DFT results

* wurtzite gallium nitride, Be-Zn pair (BeGa–ZnGa), charge -1, spin 1/2, about C1 symmetry, nucleus: Ga with 4 N at 1.95 to 1.97 Å, 4.59 Å from the atom with the most spin: HSE06 (remark: the isotropic part lacks core polarization) isotropic hyperfine parameter a(⁶⁹Ga) 4.49 MHz, axial hyperfine coupling constant b of ⁶⁹Ga (with A∥ = a + 2b) 4.44 MHz
* β-gallium oxide, Hf-Li pair (HfGa–LiGa), charge 0, spin 1/2, on the Ga site with 6 O at a mean 2.00 Å and the Ga site with 6 O at a mean 2.00 Å, about C1 symmetry, nucleus: Ga with 4 O at 1.81 to 1.90 Å, 1.9 Å from the atom with the most spin: DD-PBE0 on HSE06 geometries (remark: the isotropic part lacks core polarization) isotropic hyperfine parameter a(⁶⁹Ga) -85.1 MHz, axial hyperfine coupling constant b of ⁶⁹Ga (with A∥ = a + 2b) 2.36 MHz